Computed values

According to HSE06, on the structure from r2SCAN, Li2MnSnO4 (Pc) has an electronic permittivity of 3.32. At the HSEsol level, rhombohedral ordered GeTe0.75Se0.25 (R3m) shows an electronic permittivity of 35.42, a lowest optical vibration at Γ of 57 cm⁻¹ and a highest vibration at Γ, with the longitudinal shift of 188 cm⁻¹. According to B3LYP, orthorhombic CdMg2TeSe2 (Cmc2_1) has an electronic permittivity of 5.06, a lowest optical vibration at Γ of 45 cm⁻¹ and a highest vibration at Γ, with the longitudinal shift of 304 cm⁻¹. According to HSEsol, monoclinic HgTeO4 (P2/c) has an electronic permittivity of 3.86, a lowest optical vibration at Γ of 52 cm⁻¹ and a highest vibration at Γ, with the longitudinal shift of 847 cm⁻¹.